Calculations on Y substituting for Hf (next to 12 Fe, 3 Hf and 1 Ta) in Hf2ZrTaFe8 (space group P3m1) (25% Y) with hybrid DFT (HSE06) yield an electronic DOS in a window of about ±0.4 eV centered on the Fermi energy of 0.336 states/eV per atom, a near-EF spin polarization of 30.36 %, a net spin magnetisation per cell of 33.02 Bohr magnetons and a largest local magnetic moment (spin contribution) of 3.014 Bohr magnetons.
Calculations on Cr substituting for Al in aluminum germanide Al₆Ge₅ (space group R3̄c) (1 in 24) with r²SCAN+rVV10 (remark: doubtful: it includes the strain energy of another functional's geometry) yield a substitution energy E_sub of 1.03 eV.
With DFT-PBEsol, we obtain for Sr substituting for Y (15-fold site) in Y5Sn3 (space group P63/mcm) (1 in 20) an electronic DOS in a window of about ±0.4 eV centered on the Fermi energy of 0.714 states/eV per atom.
Calculations on a neutral F vacancy in K2AgCuF6 (space group I4/mmm) (30-atom cell, from the pure elements) with r²SCAN+D3(BJ) yield a defect formation enthalpy ΔHf of 2.81 eV.
With DD-r²SCANH, we obtain for CrVO4-type aluminium phosphate a calculated largest energy gap near the Fermi level of 9.583 eV and a calculated ε(lowest unoccupied) − ε(highest occupied) of 9.583 eV. When AlPO4 (phase not stated) is measured, the optical gap is 8.1 eV.
With vdW-DF3-opt2, we obtain for the Hf-Pt compound HfPt₇ (space group I4/mmm) an electronic DOS in a window of about ±0.2 eV centered on the Fermi energy of 0.898 states/eV per atom.
With r²SCAN+D4, we obtain for Cs₂CaCl₂I₂ (space group I4/mmm) an average electron effective mass of 0.83 m_e.
With vdW-DF3-opt1, we obtain for the Ba-Hf-Au-Ga compound BaHfAu₂Ga₂ (space group P6̄m2) a calculated bandgap of 0.00 eV.
With hybrid DFT (HSE06), we obtain for the yttrium iron gallium carbide YFe₂Ga₂C (space group P4/mmm) an electronic DOS in a window of about ±0.4 eV centered on the Fermi energy of 0.255 states/eV per atom.
Calculations on Ag₂Al₂Se₃S (space group C2) with DFT-PBEsol yield an average electron effective mass of 0.15 m_e.
Calculations on the Ca-Pt-Pd-In compound CaPtPdIn (space group F4̄3m) with DFT (r2SCAN) yield an electronic DOS in a window of about ±0.2 eV centered on the Fermi energy of 0.448 states/eV per atom and a ⟨vF⟩ of 7.668 10⁵ m/s.
With DFT-PBEsol, we obtain for KRb₂SnPbCl₈ (space group P1̄) a V/N of 40.2 Å^3/atom.
Calculations on a neutral Ge vacancy (4-fold site) in barium gold indium germanide Ba₂AuIn₄Ge₃ (space group P4̄m2) (30-atom cell, from the pure elements) with hybrid DFT (HSE06) (remark: doubtful: it includes the strain energy of another functional's geometry) yield a defect formation enthalpy ΔHf of -0.09 eV.
With DFT-PBEsol, we obtain for N substituting for P (site 1 of 2) in Sc₄P₃Te (space group P6₃/mmc) (1 in 18) a substitution energy E_sub of 0.60 eV.
With HSE12+SOC, we obtain for the (100) surface of hafnium iridium silicide Hf₂IrSi₂ (space group Immm) (5.6 Å film) a calculated bandgap of 0.00 eV.
Calculations on the La-Pt-In-Ga compound LaPtInGa₂ (space group P4/nmm) with hybrid DFT (HSE06) yield a calculated bandgap of 0.00 eV.
With DFT-PBEsol, we obtain for Hg₃CdS₂Te₂ (space group Cm) a calculated bandgap of 0.00 eV.
With DFT (r2SCAN), we obtain for a neutral Rh-on-Sb antisite in Nb2Rh2InSb (space group I-42d) (24-atom cell, from the pure elements) a defect formation enthalpy ΔHf of 3.84 eV.
With hybrid DFT (HSE06), we obtain for Hf₂Zr₂CN(100) (space group Cmmm) (3.8 Å film) an E_vac − EF of 3.70 eV.
With HISS, we obtain for FrAuI₂Cl(100) (space group I4/mmm) (16.2 Å film) a calculated bandgap of 1.96 eV.
Calculations on a neutral Se vacancy (5-fold site) in CaY2Se4 (space group P2/m) (28-atom cell) with r²SCAN+D3(BJ) yield a net spin magnetisation per cell of 0.000 Bohr magnetons and a largest local magnetic moment (spin contribution) of 0.042 Bohr magnetons.
Calculations on In substituting for Sn (next to 6 Se) in Sn₂Pt₃S₃Se₇ (space group P3m1) (1 in 6) with DFT (LDA) yield an electronic DOS in a window of about ±0.4 eV centered on the Fermi energy of 0.214 states/eV per atom.
Calculations on a neutral Zr vacancy in Zr-Ni-Cu compound Zr₄NiCu (space group P4/mcc) (24-atom cell) with HSEsol yield an electronic DOS in a window of about ±0.4 eV centered on the Fermi energy of 0.821 states/eV per atom.
With hybrid DFT (HSE06), we obtain for the (101̄0) surface of Y-Rh-In-Al compound Y₃RhIn₂Al₃ (space group P6̄2m) (12.3 Å film) (remark: doubtful: it includes the strain energy of another functional's geometry) a surface formation energy of 1.26 J/m².
Calculations on a (10-10) film of MnNi5 (about 7 Å thick ({11-20} on the underlying hexagonal axes), with Pt for the outermost Ni) with HISS yield a calculated bandgap of 0.00 eV.
With TM, we obtain for the vanadium iron sulfide VFe₂S₄ (space group Cm) (remark: doubtful: a missing or small moment may come from starting with too little spin, or none) an electronic DOS in a window of about ±0.4 eV centered on the Fermi energy of 0.602 states/eV per atom.
With hybrid DFT (HSE06), we obtain for Ba substituting for Sr in Sr3Pt4Zn4 (space group I-43m) (16.7% Ba) an electronic DOS in a window of about ±0.4 eV centered on the Fermi energy of 0.305 states/eV per atom.
With BEEF-vdW, we obtain for Hf2NbSe3Te3 (space group P1) an electronic DOS in a window of about ±0.4 eV centered on the Fermi energy of 0.453 states/eV per atom.
With rev-vdW-DF2, we obtain for the (110) surface of hafnium vanadium carbide Hf₂VC₃ (space group I4/mmm) (6.7 Å film) an E_vac − EF of 3.98 eV.
Calculations on the (001) surface of MgAu6Zn5 (space group Immm) (13.1 Å film) with DFT (r2SCAN) yield an electronic DOS in a window of about ±0.2 eV centered on the Fermi energy of 0.262 states/eV per atom.
Calculations on the lanthanum iron aluminum oxide La₃FeAl₂O₉ (space group P3̄m1) with PBEsol+DMFT yield a largest local d moment surviving at long times in the paramagnet of 4.645 Bohr magnetons and a maximum instantaneous local moment of a d shell of 4.677 Bohr magnetons.
Calculations on a (110) thin film of lanthanum monoxide (about 10 Å thick, with Lu for the outermost La) with DFT-PBEsol yield an E_vac − EF of 2.92 eV.